DFT results

When the reaction [C6H13S]* + HfCl4 → Cl* + [C6H13S]HfCl3 at a full inhibitor layer of hexanethiol (bound by HexSH + OH* → C6H13S* + H2O; 4.2 per nm²) on a-HfO2 with a surface OH coverage of 6.7 per nm² (cell footprint 1.19 nm²) is calculated with HSE06-D3(BJ)//r2SCAN+rVV10 (remark: not checked against measurements; one patch of a glass that a learned potential made; other bonds change too; the separated products may be too high), the ΔE_rxn (separated reactants → separated products) is 0.38 eV.
When Rh/Rh(111), single adatom at a B-type step with alternating Rh and Sb edge atoms is calculated with RPBE (remark: the adatom is metastable, as it's lower once it enters or rearranges the surface; the added element's arrangement is assumed), the relative energy of the lower-edge step site (terrace = 0) is -0.662 eV.
When the band of the scissor of NH2 bonded to Al (mixed with the scissor of NH2 bonded to Al and Mo; 5 modes per cell) at the reacting site after the step N-H* + MoO2Cl2 → N-MoO2Cl* + HCl on (NH2 + H)/AlN(10-10) at full coverage (one NH2 atop each surface Al, one H atop each surface N) (cell covering 0.9 square nanometres) is calculated with DFT-PBEsol (remark: not checked against measurements; the product may have lower forms; rough, from few k-points), the infrared intensity per cell, sum of the two in-plane polarizations is 50 km/mol.
We ran a collision-limit estimate on PBE0-D3(BJ) with Lindemann falloff on the gas-phase reaction CH3CH2C(O)CHCHCCH → CH2C(O)CHCHCCH + CH3 (remark: not checked against measurements) and found that its decadic logarithm of the maximum rate coefficient in s⁻¹ at 300 °C in 100 Pa of N2 is -12.2.
We ran r2SCAN+rVV10 on P42/nmc tetragonal HfO2, Mn on 6.25% of cation sites, compensating O vacancies on 3.12% of O sites (fully relaxed Hf30Mn2O62 supercell, one special quasi-random structure) (remark: this method missed its lab check; the tetragonal cell is distorted, and is tetragonal only on average) and found that its εr^S (static, mean) is 27.5, its minimum principal static dielectric constant (clamped, constant strain) is 22.7, its ε2^S (static, ε1^S ≤ ε2^S ≤ ε3^S, principal values) is 26.7 and its highest principal component of the static clamped-strain permittivity is 33.1.
When Ca-substituted polar orthorhombic Hf0.5Zr0.5O2 with Ca on 9.38% of cation sites and 4.69% of the O sites vacant to compensate it (fully relaxed Zr15Hf14Ca3O61 supercell, one special quasi-random structure) is calculated with r2SCAN+rVV10 (remark: a more distorted form of the stress-free polar phase is lower), the crystal volume per cation-sublattice site is 34.09 Å3 and the average anion off-centering along the polar direction, relative to the fluorite sites is 0.215 Å.
We ran HSE06 on r2SCAN geometries on an O atom (bonded to 1 In, 1 Ga and 1 Zn; 2.71 Å from the defect) at interstitial H (charge +1; as a hydroxyl; nearest metals Ga at 2.4 Å, In at 2.6 Å, In at 2.8 Å, Zn at 2.9 Å and Ga at 3.1 Å) in a-InGaZnO4 (cooling rate 270 K/ps) (remark: such values missed their lab check; a learned potential made the glass) and found that its electric quadrupole coupling constant C_Q of the O-17 nucleus is 6.06 MHz.
When a lone C atom on a substrate-free monolayer of hexagonal BN with one vacant B site is calculated with RPBE-D3(0) on r2SCAN+rVV10 geometries (remark: r2SCAN+rVV10 missed the one such barrier measured; only between two bound sites, not for getting free; partly strain, at r2SCAN+rVV10's lattice constant), the energy barrier for passing through the sheet from the landing site is 0.03 eV.
We ran DFT (r2SCAN) on an O_i center in 4H-silicon carbide (4H polytype, charge 0, on the C site with 4 Si at 1.88 to 1.90 Å, atom: C with 1 O at 1.41 Å and 3 Si at 1.84 to 1.87 Å, 1.4 Å from the defect) and found that its net Bader charge on C in the ground state is -1.50 e and its defect-induced change in the Bader charge on carbon is 1.23 e.
When an O atom (bonded to 2 In and 1 Ga; 3.60 Å from the defect) at an O vacancy holding one H (charge -1; as H on metal; the missing O was bonded to 2 In and 1 Ga; nearest metals Ga at 1.5 Å, In at 1.7 Å, In at 2.3 Å, Ga at 3.8 Å and In at 3.9 Å) in amorphous In-Ga-Zn oxide (In:Ga:Zn = 2:1:1) is calculated with DFT (r2SCAN) (remark: not checked against measurements; a learned potential made the glass; metals trap two of the electrons, and in HSE06 such forms are almost never as stable as charge +1; without the cell's charged background, about 0.2 eV higher per unit of positive charge; with the core hole its sign may differ), the initial-state O 1s core-level shift (CLS) from the mean O binding energy in the defect-free film is 0.11 eV and the defect-induced initial-state shift in the O 1s binding energy of the same atom is 0.02 eV.
When the reaction CH3C(O)CHC(CH2)O* → CH2C(O)CHC(CH2)O* + H* on Mo(111) is calculated with rev-vdW-DF2 (remark: not checked against measurements), the energy change of the surface reaction, each species adsorbed on its own is -0.37 eV.
When the band of the Si-H stretch of SiH bonded to three Si (3 modes per cell) at the reacting site before the step SiHCl3(g) → SiHCl2* + Cl* (at two bonded surface atoms (bare Si and bare Si)) on Si(110) surface with all other sites capped by H (cell covering 1.3 square nanometres) is calculated with r2SCAN+rVV10, the lowest harmonic frequency in the band is 2134 cm^-1 and the harmonic vibrational frequency of the band's highest mode is 2157 cm^-1.
When the dissociation of adsorbed CH3CH2C(O)CHCHCHCH into adsorbed CH3CHC(O)CHCHCHCH and H on Ni(111) is calculated with optB88-vdW//rev-vdW-DF2 (remark: not checked against measurements; close to its periodic image, so may depend on the cell's size), the energy change of the surface reaction, each species adsorbed on its own is -0.12 eV.
We ran r2SCAN+rVV10 on a surface O atom (bonded to Si, and to Si of the adsorbate; 0.3 Å below the adsorbate-free surface's top heavy atom) beside the adsorbed product of the step O-Si(nPr)(OMe)2* + H2O → O-Si(OH)(OMe)2* + C3H8 (earlier: Si(nPr)(OMe)3 binds at O-H and loses OMe as MeOH) on (101) surface of α-cristobalite SiO2 with a single-silanol density of 4.9 nm⁻² (surface concentration Γ = 0.61 nm⁻²) (remark: the product may have lower forms) and found that its d(O–Si) is 1.61 Å and its oxygen–silicon bond distance to the adsorbate is 1.62 Å.
We ran CCSD(T)//ωB97X-D3(BJ) on the AuF + F⁻ channel of DEA to gaseous AuF2 (remark: not checked against measurements; includes a large, rough spin-orbit shift) and found that its reaction threshold energy from thermochemistry at 0 K is -0.49 eV.
When the etch step (*Cl)2(*O)3AlCl → the surface without it + AlCl3(g) (AlCl3 leaving; once the site has reacted with 3 HCl) on bare α-Al2O3(0001) (1.37 nm² cell) is calculated with r2SCAN+rVV10 (remark: not checked against measurements; the products lie above the transition state; the saddle covers only part of the step), the kinetic barrier is 2.45 eV and the overall barrier including desorption (largest rise from any state to a later one) is 5.92 eV.
When the dissociation of adsorbed CHCHCCH into adsorbed CHCCHC and H on Ir(211) is calculated with r2SCAN+rVV10//rev-vdW-DF2 (remark: not checked against measurements), the energy change of the surface reaction, each species adsorbed on its own is -0.07 eV.
When tungsten at the coincidence-lattice interface of molybdenum (110) with the (0001) face of β-phase Si3N4 (Γ = 1/1.05 atoms/nm², 15:2 interface supercell, twisted by 19.5°, Si3N4 lattice strained 3.6% and 1.5%) is calculated with RPBE (remark: the same calculation in r2SCAN missed its lab check; an idealized interface, with no sites tried inside the Si3N4), the change in ideal work of separation per segregant atom, Rice-Wang thermodynamic model, segregant on the Mo fracture surface (negative if embrittling) is 0.03 eV.
We ran HSE06 + transition-state theory with r2SCAN prefactors on vacant O site in amorphous In–Zn oxide (In:Zn = 1:2) (sample #1, 156 atoms) (remark: a learned potential made the glass; not checked against measurements) and found that its log₁₀(D / cm² s⁻¹) in charge state +2 at 100 °C is -19.7, its log₁₀(D / cm² s⁻¹) in charge state +2 at 200 °C is -15.7, its log₁₀(D / cm² s⁻¹) in charge state +2 at 300 °C is -13.2 and its log₁₀(D / cm² s⁻¹) in charge state +2 at 400 °C is -11.4.
When the electron-induced ion-pair dissociation of gaseous GeH2(CO) into CO⁺ and GeH2⁻ is calculated with PBE0-D3(BJ)//ωB97X-D3(BJ) (remark: not checked against measurements), the reaction threshold energy from thermochemistry at 0 K is 13.73 eV.
When the reaction [C4H10N]H* + Hf(NMe2)4 → [C4H10N]Hf(NMe2)3* + HNMe2 (Hf(NMe2)4 = tetrakis(dimethylamido)hafnium) at a full inhibitor layer of butylamine (bound by BuNH2 → C4H11N*; 1.7 per nm²) on amorphous Si3N4 with surface densities of 4.3 NH2 and 4.3 NH per nm² (lateral cell area 1.16 nm², under 10 Pa of gas) is calculated with transition-state theory on ωB97M-V//r2SCAN+rVV10 (remark: not checked against measurements; an unconfirmed saddle; its edge-sharing tetrahedra may be unusually reactive; one patch of a glass that a learned potential made; other bonds change too; the slab has a lower form; with estimated vibrations), the log10 of the net turnover frequency in s⁻¹ at 150 °C, neglecting competing reactions is -2.0, the log10 of the net turnover frequency in s⁻¹ at 250 °C, neglecting competing reactions is -3.0 and the log10 of the net turnover frequency in s⁻¹ at 350 °C, neglecting competing reactions is -3.6.
When an F atom (bonded to Ta; one of 4 alike) of intact adsorbed TaF5 on Ru(0001)-(2×2) with 0.25 ML of O in hcp sites (surface concentration Γ = 0.99 nm⁻²) is calculated with PBEsol ΔSCF on r2SCAN+rVV10 geometries (remark: not checked against measurements), the F 1s BE shift (adsorbate-free surface's work function added, ref. Ta-bound F in TaF5 gas, 1.84 Å from its non-H neighbor) is -3.66 eV.
When a two-atom system of uncharged S and Re in free space (lowest state found, E(AB) − E(A) − E(B)) is calculated with scalar-relativistic LDA (remark: not checked against measurements), the interaction energy at a separation of 0.25 Å is 11029.9 eV, the interaction energy at a separation of 0.3 Å is 7025.5 eV, the interaction energy at a separation of 0.35 Å is 4698.9 eV, the interaction energy at a separation of 0.4 Å is 3254.1 eV, the interaction energy at a separation of 0.45 Å is 2295.6 eV and the interaction energy at a separation of 0.5 Å is 1647.1 eV.
We ran rev-vdW-DF2//r2SCAN+rVV10 on the reaction [C3H7Cl2Si]* + HfCp(NMe2)3 → NMe2* + [C3H7Cl2Si]Hf(C5H5)(NMe2)2* (HfCp(NMe2)3 = (cyclopentadienyl)tris(dimethylamido)hafnium) at a full inhibitor layer of trichloro(propyl)silane (bound by Si(nPr)Cl3 → SiC3H7Cl2* + Cl*; 2.0 per nm²) on clean Cu(111) (cell footprint 1.48 nm²) (remark: not checked against measurements; an unconfirmed saddle) and found that its apparent activation energy relative to the separated reactants is 0.92 eV and its reaction barrier from the adsorbed state is 1.66 eV.